At the vdW-DF-C09 level, NiCu (Pm-3m) (remark: doubtful: it includes the strain energy of another functional's geometry) shows an energy relative to the CuPt type structure of 74.96 meV/atom.

According to r2SCAN, TiIn (P-6m2) (remark: doubtful) has an energy relative to the CuPt type structure of -50.98 meV/atom.

At the MEAM (force field) level, tetrataenite (NiFe) (Cmmm starting structure) shows an energy relative to the CuPt type structure of -54.57 meV/atom.

At the LDA level, TiMg (P4/mmm) (remark: doubtful) shows an energy relative to the CuPt type structure of 43.43 meV/atom.

At the r2SCAN level, IrCu (Pm-3m) (remark: doubtful: it includes the strain energy of another functional's geometry) shows an energy relative to the CuPt type structure of 194.1 meV/atom.

At the PET-OMat-S (machine-learned potential) level, RhCo (P-6m2) shows an energy relative to the CuPt type structure of -29.98 meV/atom.

According to PET-MAD-S 1.6 (machine-learned potential), CuPt (Pm-3m) has an energy relative to the CuPt type structure of 59.70 meV/atom.